r²SCAN gives tantalum(III) nitride (TaN) [Fm-3m, #225] (shear plane (110), shear direction [1-10], remaining stresses zero) (remark: in r2SCAN the structure is unstable, or nearly so, even before it's strained) a Cauchy shear stress at 1.4% shear strain of 4.34 GPa, a Cauchy shear stress at 3.5% shear strain of 10.3 GPa, a Cauchy shear stress at 7% shear strain of 17.5 GPa, a Cauchy shear stress at 10.5% shear strain of 21.6 GPa, a Cauchy shear stress at 12.2% shear strain of 22.9 GPa and a Cauchy shear stress at 13% shear strain of 23.0 GPa.